DFT results

[DFT-LDA] MoBeB (space group P63/mmc), (10-13) surface: surface formation energy = 3.19 J m⁻²
[r2SCAN+rVV10] Ag2CdO(CO3) (space group Pmma, #51), (201) facet: surface formation energy = 0.62 J m⁻²
[r2SCAN meta-GGA] Ni3Ga3Ge2 (space group R3m, #160), (10-17) facet, spin polarization neglected: surface formation energy = 1.14 J m⁻²
[r2SCAN meta-GGA] Co3Si (space group Cmcm), (010) surface: surface formation energy = 2.21 J m⁻²